A C atom (bonded to H and 2 C, and to 2 Mo of the surface) of intact adsorbed CoCp2 on uncovered (110) face of molybdenum (coverage 0.89 × 10¹⁴ cm⁻²) was studied in RPBE ΔSCF on r²SCAN+rVV10 geometries (remark: not checked against measurements; partly dissociated, with a bond stretched by over 18%), where its XPS chemical shift of C 1s vs. C bonded to 4 H in CH4(g) (adsorbate-free surface work function added) equals -2.24 eV.

Within HSE06 ΔSCF on r²SCAN+rVV10 geometries, a C atom (in C12H33HfN4; bonded to 2 H, N and C; C-N 1.46 Å, C-C 1.53 Å; one of 3 alike) of reacted Hf(NEtMe)4 (turned into C12H33HfN4 (with H from the slab, on O)) on amorphous Al2O3 with 7.2 OH groups/nm² (coverage 0.45 × 10¹⁴ cm⁻²) (remark: not checked against measurements; one small patch, and a learned potential made the glass; the surface is metastable, as it has a lower form; other products may be lower) is found to have a C 1s core-level shift with respect to C bound to 2 H, N and C in gaseous TEMAH of -0.05 eV.

Within HSE06 ΔSCF on r²SCAN+rVV10 geometries, a C atom (in C8H20HfO4; bonded to 3 H and C; C-C 1.51 Å) of reacted Hf(OEt)4 (split into C6H15HfO3 (on O) and C2H5O (on Si)) on amorphous SiO2 with 4.1 OH per nm² (coverage 0.34 per nm²) (remark: not checked against measurements; one small patch, and a learned potential made the glass; the surface is metastable, as it has a lower form; other products may be lower) is found to have a core-level C 1s binding-energy shift (relative to C bonded to 3 H and C in gaseous Hf(OEt)4) of 0.42 eV.

A C atom (bonded to H, 2 C and Zr; one of 5 alike) of intact adsorbed ZrCp(NMe2)3 on hydroxylated monoclinic HfO2 (-111) facet with 2.3 terminal OH and 2.3 μ-OH groups per nm² (coverage 0.76 × 10¹⁴ cm⁻²) was studied in PBEsol ΔSCF on r²SCAN+rVV10 geometries (remark: not checked against measurements), where its core-level C 1s binding-energy shift (relative to C bonded to H, 2 C and Zr in gaseous ZrCp(NMe2)3) equals 0.14 eV.

Within r²SCAN ΔSCF on r²SCAN+rVV10 geometries, a C atom (bonded to 2 H, O and C) of intact adsorbed BuOH on Ru(0001)-(2×2) with 0.25 ML of O in hcp sites (coverage 0.99 × 10¹⁴ cm⁻²) (remark: not checked against measurements) is found to have a core-level C 1s binding-energy shift (relative to C bonded to 2 H, O and C in gaseous BuOH, after adding the adsorbate-free surface's work function) of -0.69 eV, an initial-state part of the C 1s shift (relative to C bonded to 2 H, O and C in gaseous BuOH, after adding the adsorbate-free surface's work function) of 1.37 eV and a final-state (screening) part of the C 1s shift (relative to C bonded to 2 H, O and C in gaseous BuOH, after adding the adsorbate-free surface's work function) of -2.06 eV.

Within r²SCAN ΔSCF on r²SCAN+rVV10 geometries, a C atom (in CH3; bonded to 3 H, and to Si of the surface) of reacted GaMe3 (split into C2H6ClGa (with Cl from the slab, with no bond to the surface) and CH3 (on Si)) on dimerized Si(100) (2×1) with a monolayer of Cl, one on each dimer atom (coverage 0.85 × 10¹⁴ cm⁻²) (remark: not checked against measurements; other products may be lower) is found to have a C 1s binding energy shift with respect to C bound to 3 H and one Ga in gaseous trimethylgallium of -0.26 eV, an initial-state part of the C 1s shift (relative to C bonded to 3 H and Ga in gaseous GaMe3) of 1.65 eV and a final-state (screening) part of the C 1s shift (relative to C bonded to 3 H and Ga in gaseous GaMe3) of -1.91 eV.

A C atom (in C3H12HfN3; bonded to 3 H and C) of the adsorbed product of the step N-Hf(NH2)(NEtMe)2* + NH3 → N-Hf(NH2)2(NEtMe)* + HNEtMe (earlier: Hf(NEtMe)4 binds at N-H and loses NEtMe as HNEtMe, then NH3 replaces the grafted group's NEtMe with NH2, releasing HNEtMe) on (0001) face of beta-Si3N4 bearing 6.0 NH2 and 6.0 NH species per square nanometre (coverage 0.67 × 10¹⁴ cm⁻²) was studied in PBEsol ΔSCF on r²SCAN+rVV10 geometries (remark: not checked against measurements; the product may have lower forms), where its ΔBE(C 1s) vs. C bonded to 3 H and 1 C in Hf(NEtMe)4(g) equals -1.61 eV.